optB88-vdW//rev-vdW-DF2 run on surface reaction MoO(ads) → Mo(ads) + O(ads) on Si-terminated t-MoSi2(112), t = tetragonal (remark: this method puts whole depositions too far uphill) finished: reaction energy for separately adsorbed reactants and products = 0.40 eV
RPBE//rev-vdW-DF2 run on the reaction SiH3Br* → SiH3* + Br* on Mo(110) (remark: not checked against measurements) finished: reaction energy for separately adsorbed reactants and products = -0.95 eV
optB88-vdW//r2SCAN+rVV10 run on Si(110) at 1 ML H coverage (one H on every top-layer Si), reaction Si-H* + SiHCl3 → Si-SiHCl2* + HCl, simulation cell cross-section 1.25 nm² (remark: not checked against measurements) finished: energy change of reaction from isolated reactants to adsorbed products = 0.42 eV, reaction energy between isolated reactants and isolated products = 0.69 eV, overall energy change from isolated reactants to isolated products (with annealing of the surface) = 0.58 eV, E_des of the gaseous product = 0.27 eV
r2SCAN+rVV10 run on pristine Cu(111), reaction RuCp2 → C10H9Ru* + H* (by C-H scission; RuCp2 = bis(cyclopentadienyl)ruthenium) at a full inhibitor layer of 3-hexyne (bound by hexyne → C6H9* + ½ H2; 2.7 per nm²), less one molecule per cell,, simulation cell cross-section 1.48 nm² (remark: not checked against measurements; the inhibitors move aside, over an unknown barrier) finished: energy change of reaction from isolated reactants to adsorbed products = -0.52 eV
PBE0-D3(BJ) on r2SCAN+rVV10 geometries run on amorphous SiC:H with a hydrogen content of 42 at.% (simulation cell Si40C44H60), reaction Si-CH3 + H2O → Si-OH + CH4 of one molecule with one Si-CH3 bond, lowest among the bonds of this kind examined (remark: the same calculation in r2SCAN+rVV10 missed its lab check on reaction energies; the glass is a bond-switching model) finished: reaction energy E_rxn (w.r.t. the isolated molecule and bare glass, by-product outgassed, negative if downhill) = -1.19 eV
r2SCAN+rVV10 run on amorphous Si3N4 with 4.3 NH2 and 4.3 NH per nm², reaction N-H* + Ru(tmm)(CO)3 → N-Ru(CO)3(tmm·H)* (Ru(tmm)(CO)3 = tricarbonyl(trimethylenemethane)ruthenium) at a full inhibitor layer of acetylacetone (enol) (bound by Hacac + NH2* → C5H7O2* + NH3; 3.4 per nm²), less one molecule per cell,, 1.16 nm² cell (remark: not checked against measurements; its edge-sharing tetrahedra may be unusually reactive; one patch of a glass that a learned potential made; other bonds change too; the slab has a lower form) finished: energy change of reaction from isolated reactants to adsorbed products = 0.81 eV
r2SCAN+rVV10//rev-vdW-DF2 run on H2O* + I* → HI* + OH* step on the (110) surface of IrAl with mixed Al/Ir termination (remark: not checked against measurements) finished: reaction energy for separately adsorbed reactants and products = 1.24 eV
optB88-vdW//rev-vdW-DF2 run on elementary step SiH3CH3* → CH3* + SiH3* on Si-terminated RhSi(011) in the MnP structure (b < a < c setting) (remark: not checked against measurements) finished: reaction energy for separately adsorbed reactants and products = -1.02 eV
r2SCAN+rVV10 run on W(110), with half a layer of O in threefold hollows (2×1), reaction aniline → C6H6N* + H* (by C-H scission, on the surface's metal atoms), 1.13 nm² cell (remark: not checked against measurements) finished: energy change of reaction from isolated reactants to adsorbed products = -0.81 eV
RPBE//rev-vdW-DF2 run on TiBr4* + AlCl3* -> AlBrCl3* + TiBr3* on γ-TiAl(110) with Al termination (remark: this method puts whole depositions too far uphill; may include the slab's own magnetism) finished: reaction energy for separately adsorbed reactants and products = 0.55 eV
optB88-vdW//r2SCAN+rVV10 run on α-cristobalite SiO2(101) with 4.9 Si-H per nm², reaction Si-H* + MoCl5 → Si-MoCl4* + HCl, 1.63 nm² cell (remark: not checked against measurements) finished: energy change of reaction from isolated reactants to adsorbed products = 0.34 eV, reaction energy between isolated reactants and isolated products = 0.61 eV, E_des of the gaseous product = 0.27 eV
RPBE//rev-vdW-DF2 run on reaction CH3CH2CH2(a) → CH3CHCH2(a) + H(a) on IrSi(011), Si termination, b < a < c axis convention (remark: not checked against measurements) finished: reaction energy for separately adsorbed reactants and products = 0.73 eV
rev-vdW-DF2 run on the reaction BH3* → BH2* + H* on Co(0001) (remark: not checked against measurements) finished: reaction energy for separately adsorbed reactants and products = 0.05 eV
r2SCAN+rVV10//rev-vdW-DF2 run on dissociation of adsorbed CCCC into 2 adsorbed C2 on the Co/Si-terminated CoSi(100) surface (remark: not checked against measurements; the slab's lower magnetic state isn't used) finished: reaction energy for separately adsorbed reactants and products = -0.54 eV
rev-vdW-DF2//r2SCAN+rVV10 run on bare Pnma-NiSi(010) (b < a, c), reaction MoCl5 → MoCl4* + Cl* at a full inhibitor layer of (dimethylamino)trimethylsilane (bound by SiMe3(NMe2) → SiC5H14N* + ½ H2; 0.9 per nm²), simulation cell cross-section 1.13 nm² (remark: not checked against measurements; other bonds change too; the slab has a lower form) finished: energy change of reaction from isolated reactants to adsorbed products = -3.41 eV
rev-vdW-DF2 run on elementary step TiCl4* + SiH3* → TiCl3* + SiH3Cl* on Si-terminated C54-TiSi2(111) (remark: this method puts whole depositions too far uphill; a pose with a barely broken bond is lower) finished: reaction energy for separately adsorbed reactants and products = 0.31 eV
RPBE//rev-vdW-DF2 run on splitting of surface-bound NHN into surface-bound N2 and one hydrogen adatom on the (001) face of beta-Mo2N terminated by molybdenum and nitrogen (remark: not checked against measurements) finished: reaction energy for separately adsorbed reactants and products = -0.20 eV
r2SCAN+rVV10//rev-vdW-DF2 run on reaction AlCl* + H* → Al* + HCl* on Al-terminated θ-CuAl2(001) (remark: this method puts whole depositions too far uphill) finished: reaction energy for separately adsorbed reactants and products = 1.24 eV
optB88-vdW//rev-vdW-DF2 run on SiCl3N(CH3)2* → SiCl2N(CH3)2* + Cl* step on the Ni-terminated δ-Ni2Si(100) slab (axes b < a < c) (remark: not checked against measurements) finished: reaction energy for separately adsorbed reactants and products = -0.94 eV
rev-vdW-DF2//r2SCAN+rVV10 run on bare Ru(0001), reaction HfCp(NMe2)3 → C11H22HfN3* + H* (by C-H scission; HfCp(NMe2)3 = (cyclopentadienyl)tris(dimethylamido)hafnium) at a full inhibitor layer of ethanethiol (bound by EtSH → C2H5S* + ½ H2; 6.3 per nm²), less one molecule per cell,, 1.57 nm² cell (remark: not checked against measurements; other bonds change too; the inhibitors move aside, over an unknown barrier) finished: energy change of reaction from isolated reactants to adsorbed products = 0.85 eV
r2SCAN+rVV10//rev-vdW-DF2 run on the reaction MoI4* + Si* → MoI3* + SiI* on Si-terminated Mo5Si3(110) (remark: this method puts whole depositions too far uphill) finished: reaction energy for separately adsorbed reactants and products = -2.11 eV
optB88-vdW//rev-vdW-DF2 run on dissociation of cyclo[C(CH2)CHCHCHCH]* into cyclo[C(CH2)CCHCHCH]* and H* on the Si-terminated PtSi(011) surface (axes b < a < c) (remark: not checked against measurements) finished: reaction energy for separately adsorbed reactants and products = 0.43 eV
RPBE//rev-vdW-DF2 run on CHCHCHCHCC* → CCHCHCHCC* + H* on the Si-terminated tetragonal WSi2(112) surface (remark: not checked against measurements; the surface itself rearranges) finished: reaction energy for separately adsorbed reactants and products = 0.03 eV
rev-vdW-DF2 run on the reaction MoO2Br2* + SiH3* → MoO2Br* + SiH3Br* on Si-terminated Mo3Si(110) (remark: this method puts whole depositions too far uphill) finished: reaction energy for separately adsorbed reactants and products = 0.12 eV
rev-vdW-DF2//r2SCAN+rVV10 run on amorphous WO3 with 4.1 OH per nm² (a model of tungsten's native oxide), reaction SiMe2(NMe2)2 → SiMe2(NMe2)* + NMe2* (SiMe2(NMe2)2 = bis(dimethylamino)dimethylsilane), 1.46 nm² cell (remark: not checked against measurements; one patch of a glass that a learned potential made) finished: energy change of reaction from isolated reactants to adsorbed products = -1.38 eV
r2SCAN+rVV10 run on amorphous Al2SiO5 network, reaction Al-O + HF → Al-F + H-O of one molecule with one Al-O bond, lowest among the bonds of this kind examined (remark: this method missed its lab check on reaction energies; a learned potential made the glass; the search is unsure in glasses with a metal; the attacked bond doesn't fully break) finished: energy of reaction from the separated gas molecule and glass, negative when energetically favored = -2.15 eV
r2SCAN on r2SCAN+rVV10 geometries run on methyl-terminated OSG (SiCOH) with Me/Si ≈ 0.33 (Si30C10O55H30 cell), reaction Si-O + H2 → Si-H + H-O of one molecule with one Si-O bond, single site chosen for low product energy, bond length: 1.63 Å, attacked Si coordination: 3 O + 1 C, leaving O coordination: 2 Si, bond angle at that O: 145° (remark: the same calculation in r2SCAN+rVV10 missed its lab check on reaction energies; the glass is a bond-switching model) finished: energy of reaction from the separated gas molecule and glass, negative when energetically favored = 0.80 eV
HSE06-D3(BJ)//r2SCAN+rVV10 run on otherwise clean Ge(001)-(2×1) surface, reaction Br* + H* → HBr(g) (recombinative desorption) at neighbouring atoms of two dimers in one row (Ge-Br and Ge-H), periodic surface cell, 2.56 nm² (remark: not checked against measurements) finished: reaction energy with products at infinite separation = 1.94 eV
RPBE//r2SCAN+rVV10 run on H-covered Ge(001)-2×1, with its top layer of Si, reaction H* + H* → H2(g) (recombinative desorption) at the two atoms of one dimer (Si-H and Si-H), 2.56 nm² cell (remark: not checked against measurements) finished: reaction energy with products at infinite separation = 1.75 eV, surface reaction energy excluding product desorption = 1.76 eV, desorption energy of the gas-phase product = -0.01 eV
RPBE//rev-vdW-DF2 run on Ti(NH2)Cl4(ads) → TiCl4(ads) + NH2(ads) on mixed-terminated (N/Ti) TiN(100) (remark: this method puts whole depositions too far uphill) finished: reaction energy for separately adsorbed reactants and products = 0.00 eV
rev-vdW-DF2 on r2SCAN+rVV10 geometries run on hydrogenated amorphous silicon carbonitride (SiCN:H) with 39% H (modelled as Si36N22C28H54), reaction Si-H + H2O → Si-OH + H2 of one molecule with one Si-H bond, at one 1.48 Å bond picked for a low product, with the attacked Si bonded to 2 H, 1 N and 1 C, and the leaving H to 1 Si (remark: the same calculation in r2SCAN+rVV10 missed its lab check on reaction energies; the glass is a bond-switching model) finished: reaction energy E_rxn (w.r.t. the isolated molecule and bare glass, by-product outgassed, negative if downhill) = -1.19 eV
rev-vdW-DF2 run on reaction CH3C(O)O* + O* → CH2C(O)O* + OH* on the Ir(211) surface (remark: not checked against measurements) finished: reaction energy for separately adsorbed reactants and products = 0.56 eV